LaHfNi₂ (Amm2); DFT-PBEsol; lowest optical phonon frequency at Γ (imaginary shown as negative): 81.71 cm⁻¹
SiGe₃O₈ (P4̄), biaxially strained by -2.4% in the (001) plane; DFT-PBEsol; lowest optical phonon frequency at Γ (imaginary shown as negative): 46.82 cm⁻¹
ZrTiSnTe₆ (P3m1); r2SCAN+D3(BJ); lowest optical phonon frequency at Γ (imaginary shown as negative): 17.29 cm⁻¹
Sn₃SiGe₄ (Amm2); rev-vdW-DF2; lowest optical phonon frequency at Γ (imaginary shown as negative): 38.35 cm⁻¹
MgZn₂S₂Te (P3m1); DFT-PBEsol; lowest optical phonon frequency at Γ (imaginary shown as negative): 45.44 cm⁻¹; κ_l,avg (300 K): 8.561 W/(m·K); lattice thermal conductivity perpendicular to the c axis at 300 K: 9.419 W/(m·K); κ_L,c(300 K): 6.845 W/(m·K); average lattice thermal conductivity of the isotopically pure crystal at 300 K: 8.833 W/(m·K)
ZrW₂S₅Se (Cm), biaxially strained by +2.25% in the (001) plane; optPBE-vdW; lowest optical phonon frequency at Γ (imaginary shown as negative): 53.39 cm⁻¹
TlTaF₆ (R3̄m); DFT-PBEsol (remark: doubtful: two programs disagree under PBEsol); lowest optical phonon frequency at Γ (imaginary shown as negative): -27.40 cm⁻¹
rhombohedral barium bismuth oxide (R3̄), strained +1.12% in shear between [11̄00] and [0001]; PET-OMAD-S (machine-learned potential) (remark: doubtful: the cells may differ in a second way, such as a distortion that only some of them made, so their differences needn't come from the stated change); lowest optical phonon frequency at Γ (imaginary shown as negative): 64.20 cm⁻¹
Y₂In₂GaN₅ (R3̄m), (101̄0) biaxial strain, ε_∥ = -2.25%, ε_⊥ = 0; DFT-r2SCAN; lowest optical phonon frequency at Γ (imaginary shown as negative): 66.58 cm⁻¹
dicobalt boride (I4/mcm), (001) biaxial strain, ε_∥ = +1.6%, ε_⊥ = 0; MACE-MPA-0 (machine-learned potential); lowest optical phonon frequency at Γ (imaginary shown as negative): 141.3 cm⁻¹
Zr₂PbGeS₆Se₂ (Cm); PET-OMat-S+D3(BJ) (machine-learned potential); lowest optical phonon frequency at Γ (imaginary shown as negative): 31.37 cm⁻¹
LaAgGaIn (F4̄3m); MACE-MPA-0 (machine-learned potential); lowest optical phonon frequency at Γ (imaginary shown as negative): 92.78 cm⁻¹
WMoSi4 (P4/nmm); DFT-PBEsol; lowest optical phonon frequency at Γ (imaginary shown as negative): 100.6 cm⁻¹; basal-plane ρ_e-ph at 300 K: 15.55 micro-ohm cm; c-axis ρ_e-ph at 300 K: 10.93 micro-ohm cm; dimensionless electron–phonon coupling λ_el-ph: 0.093; electron mean free path at 300 K: 37.95 nm
MgZn2As2 (P-3m1); PET-OMat-S (machine-learned potential); lowest optical phonon frequency at Γ (imaginary shown as negative): 67.01 cm⁻¹
half-Heusler HfIrSb (F-43m); PET-OMAD-S (machine-learned potential); lowest optical phonon frequency at Γ (imaginary shown as negative): 155.1 cm⁻¹
Li2Ga2STe3 (C2); DFT-r2SCAN; lowest optical phonon frequency at Γ (imaginary shown as negative): 60.21 cm⁻¹; average high-frequency dielectric constant: 6.315; orientationally averaged refractive index in the long-wavelength limit: 2.513
Sr₂AgAuO₄ (C2/m), (100) biaxial strain, ε_∥ = +1%, ε_⊥ = 0; PET-OMat-S (machine-learned potential); lowest optical phonon frequency at Γ (imaginary shown as negative): 52.75 cm⁻¹
ZnReO3 (R-3), on the lattice of ZnMnO3; DFT-r2SCAN; lowest optical phonon frequency at Γ (imaginary shown as negative): 94.18 cm⁻¹
Ta2MoCB2 (Pm); DFT-PBEsol; lowest optical phonon frequency at Γ (imaginary shown as negative): 129.5 cm⁻¹; dimensionless electron–phonon coupling λ_el-ph: 0.421; electron mean free path at 300 K: 4.848 nm
Ba₂AuO₂I (R3̄m); DFT-r2SCAN; lowest optical phonon frequency at Γ (imaginary shown as negative): 41.20 cm⁻¹; κ_l,avg (300 K): 2.990 W/(m·K); lattice thermal conductivity perpendicular to the c axis at 300 K: 3.252 W/(m·K); κ_L,c(300 K): 2.468 W/(m·K); average lattice thermal conductivity of the isotopically pure crystal at 300 K: 2.996 W/(m·K)
RbLiCdF₆ (P312); HISS (remark: doubtful: a missing or small moment may come from starting with too little spin, or none); lowest optical phonon frequency at Γ (imaginary shown as negative): -918.4 cm⁻¹
Ga₅PAs₄ (Imm2); PET-MAD-S 1.6 (machine-learned potential); lowest optical phonon frequency at Γ (imaginary shown as negative): 65.87 cm⁻¹; κ_l,avg (300 K): 27.55 W/(m·K); average lattice thermal conductivity of the isotopically pure crystal at 300 K: 28.04 W/(m·K); vs expt.: GaP0.2As0.8 (alloy, F-43m): thermal conductivity 0.2 W/(cm K) (polycrystal, 273 K, Te-, Se- or Si-doped, n = 2-4e18 cm-3)
MgHg₄S₃Te₂ (I4̄m2); DFT-PBEsol; lowest optical phonon frequency at Γ (imaginary shown as negative): 19.51 cm⁻¹; κ_l,avg (300 K): 0.586 W/(m·K); lattice thermal conductivity perpendicular to the c axis at 300 K: 0.667 W/(m·K); average lattice thermal conductivity of the isotopically pure crystal at 300 K: 0.587 W/(m·K)
GST-124 (R3m), (0001) biaxial strain, ε_∥ = +2%, ε_⊥ = 0; rVV10; lowest optical phonon frequency at Γ (imaginary shown as negative): 28.15 cm⁻¹